Calculated properties

formula & symmetry & system & functional & result \\
\hline
PdCu$_2$ & No. 12 & at p = 2 GPa & PBEsol & calculated VBM–CBM gap 0.0 eV \\
Pd$_3$Si$_2$ & No. 166 & ε$_{biax}$ = -1.2% in the (0001) plane & PBEsol & lowest optical-branch frequency at the BZ center (negative for an imaginary mode) 62.75 cm⁻¹ \\
ordered Cd$_{0.25}$Zn$_{0.75}$Se$_{0.5}$Te$_{0.5}$ & No. 160 & - & SCAN+rVV10 & volume 27 Å^3/atom \\
Sb$_2$S$_2$Se & No. 160 & - & LDA & volume 24 Å^3/atom \\
2H-ScCuO$_2$ & - & uniaxial strain ε = -1% along [1$\bar{1}$00] & PBEsol & lowest optical-branch frequency at the BZ center (negative for an imaginary mode) 50.48 cm⁻¹; average high-frequency dielectric constant 6.120; polarization-averaged long-wavelength refractive index 2.474 \\
Al4NPAs2 & P-42m & - & HSE12s & calculated E$_g$ (direct) 0.641 eV; polycrystalline shear modulus in the Voigt-Reuss-Hill approximation 59.03 GPa; VRH Young's modulus 148.5 GPa; stiffness matrix element C11 158.7 GPa; stiffness matrix element C12 74.41 GPa; stiffness matrix element C13 74.73 GPa \\
Mg2HgZnSe4 & Pmm2 & - & LDA & volume 25 Å^3/atom \\
ScMo5 & C2/m & +0.75% biaxial strain in the (001) plane & SevenNet-0 (machine-learned potential) & volume 17 Å^3/atom \\
Sr2Mn2OTe2F2 & I4/mmm & -1.5% uniaxial strain along [110], other dimensions held & HSE06 & calculated E$_g$ (direct) 2.704 eV; largest local magnetic moment (spin contribution) 4.244 μB; strain energy per atom 1.825 meV per atom; uniaxial stress (tension positive) -1.948 GPa \\
ordered Hf$_{0.5}$Zr$_{0.5}$O$_2$ & No. 7 & ε$_{biax}$ = +1% in the (001) plane & r²SCAN & calculated VBM–CBM gap 4.4 eV \\
Heusler TaNi$_2$Al & - & - & PBEsol & volume 13 Å^3/atom \\
ReCu$_4$In & No. 216 & - & r²SCAN & bulk elastic modulus 179 GPa \\
TiAuZnSi & No. 47 & - & r2SCAN+SOC & formation energy per atom -0.4 eV per atom \\
HgSb$_2$ & No. 164 & - & HSE06 & volume 30 Å^3/atom \\
Cd2Zn3S5 & R3m & - & Stillinger-Weber (force field) & volume 22 Å^3/atom \\
GaAl3PAs3 & P3m1 & - & B3PW91 & calculated VBM–CBM gap 2.5 eV \\